[r2SCAN] PdCu8 in I4/mmm: electron-phonon resistivity at 300 K = 2 μΩ·cm
[HSE06] GaCdAgTe3 in C2221: magnetic moment = 0.0 μB per atom
[r2SCAN] Bi2Ca3Ge3O12 in Ia-3d: ΔHf = -2.2 eV per atom
[strained cells' stresses (r²SCAN+rVV10)] Sn2Se3 in Pnma: input longitudinal modulus for the AMSET calculation = 48 GPa